Calculated properties

* 2H-WSe2 [P6_3/mmc, hexagonal], +1.2% shear strain between [11-20] and [1-100]: PET-OMAD-S+D3(BJ) (machine-learned potential) lowest zone-center optical phonon frequency (negative if imaginary) 28.75 1/cm